First-principles data

Mn2Co (Fmmm) / optB86b-vdW / density of states within about 0.2 eV of the Fermi level 1.946 states/eV per atom / mean Fermi velocity 2.090 10⁵ m/s / spin polarisation near the Fermi level 11.33 % / largest spin moment on one atom 1.497 μB